| formula | space group | case | method | remark | solution energy at the highest saddle (against bulk Fe) [eV] |
|---|---|---|---|---|---|
| W | Pm-3n, No. 223 | interstitial Fe (Fe_i) diffusion | optB86b-vdW on r2SCAN geometries | not checked against measurements | 5.19 |